1. C at the asymmetric 31° grain boundary (-5 -3 4)/(-3 2 1) in θ-CuAl2, lowest arrangement found, 5.44 solute atoms per nm²: r²SCAN (remark: the solute changed the boundary's structure; a lower structure may exist) shortest C-Al contact 1.96 Å, mean Voronoi cell volume of solute C 10.0 Å^3
2. interstitial C at the Σ11 (113)[1-10] symmetric tilt grain boundary in L12 Al3Sc, areal solute density 0.9 atoms/nm²: r²SCAN shortest C-Al contact 2.03 Å, shortest C-Sc contact 2.20 Å, QTAIM (Bader) atomic charge of the C solute -3.22 e, extra boundary-normal displacement of the grains compared with the clean boundary (positive = expansion) 0.05 Å
3. Al₂Pt in Fm3̄m, C bound to the Al vacancy, C with 4 Al and 1 Pt neighbors, host Pt shifted to off-lattice positions: r²SCAN nearest C–Al separation 2.06 Å, nearest C–Pt separation 2.15 Å, d(C–V_Pt) with the vacancy at the nearest ideal Pt site 0.77 Å, d(C–nearest vacant Al site) 3.1 Å
4. interstitial C at the Σ75 (3 4̄ 0)/(2 1̄1 10) 52.2° asymmetric grain boundary in CsCl-type RuAl, number 16 of 125 candidate sites, most stable first, ranked by a machine-learned force field, solute areal density 0.75 nm⁻²: r²SCAN shortest C-Al contact 2.00 Å, Voronoi atomic volume at the carbon solute 8.6 Å^3
5. Al₂Au in Fm3̄m, interstitial C diffusion, at the top of the highest barrier on the 3D diffusion pathway, 2 Al and 1 Au neighboring C: r²SCAN nearest C–Al separation 1.90 Å, nearest C–Au separation 2.13 Å, distance from C to the nearest ideal Al lattice site 1.59 Å, jump length λ of the carbon atom 1.49 Å